Computed values

1. non-crystalline InGaZnO₄ formed by cooling at 3 kelvin per picosecond, O atom (bonded to 2 In and 1 Ga; to 1 In and 1 Ga without the defect; 3.40 Å from the defect) at an O vacancy holding one H (charge -1; as H on metal; the missing O was bonded to 2 In, 1 Ga and 1 Zn; nearest metals Zn at 1.7 Å, Ga at 1.7 Å, In at 2.0 Å, In at 2.3 Å and Zn at 3.2 Å): HSE06 on r²SCAN geometries (remark: such values missed their lab check; a learned potential made the glass; it may ionize in a larger cell; metals trap two of the electrons, and in HSE06 such forms are almost never as stable as charge +1) quadrupole coupling C_Q of ¹⁷O 4.81 MHz